First-principles data

Calculations on Mo1 Ta2 Ti1 (P4/mmm, no. 123) with r²SCAN yield a DOS(EF) of 1.12 per eV per atom.
Calculations on As1 La1 Nb1 O1 (P4/nmm, no. 129) with r²SCAN yield a DOS(EF) of 0.32 per eV per atom.
Calculations on Au3 Mg2 Sc1 (P-3m1, no. 164) with r²SCAN yield a DOS(EF) of 0.42 per eV per atom.
Calculations on Ac1 Fe1 N5 Th2 (I4/mcm, no. 140) with r²SCAN yield a DOS(EF) of 0.22 per eV per atom.
Calculations on CrB-type SrGe with r²SCAN yield a DOS(EF) of 0.26 per eV per atom.
Calculations on La1 Ru1 Zn2 (P21/m, no. 11) with r²SCAN yield a DOS(EF) of 0.63 per eV per atom.
Calculations on Ga12 Pd1 Tb4 (Im-3m, no. 229) with r²SCAN yield a DOS(EF) of 0.19 per eV per atom.
With r²SCAN, we obtain for As1 Ge1 Na1 Rh2 (I4mm, no. 107) a DOS(EF) of 0.26 per eV per atom.
With r²SCAN, we obtain for Ru2 Ta6 Ti1 (C2/m, no. 12) a DOS(EF) of 0.61 per eV per atom.
Calculations on Au1 Hf1 Zn1 (P-62m, no. 189) with r²SCAN yield a DOS(EF) of 0.24 per eV per atom.
Calculations on Ge3 Ni1 Y3 (C2/m, no. 12) with r²SCAN yield a DOS(EF) of 0.50 per eV per atom.
With r²SCAN, we obtain for Ru1 W3 (Pm-3n, no. 223) a DOS(EF) of 1.03 per eV per atom.
With r²SCAN, we obtain for Mo2 Ta1 W1 (Imm2, no. 44) a DOS(EF) of 0.39 per eV per atom.
Calculations on Bi2 Ca1 Hf1 (R3m, no. 160) with r²SCAN+rVV10 yield a DOS(EF) of 0.25 per eV per atom.
Calculations on Ba2 Ge1 Pd6 Zn1 (C2/m, no. 12) with r²SCAN yield a DOS(EF) of 0.29 per eV per atom.
With r²SCAN+U, we obtain for Cl9 Li1 Mn2 Tl3 (P-3m1, no. 164) a DOS(EF) of 0.14 per eV per atom.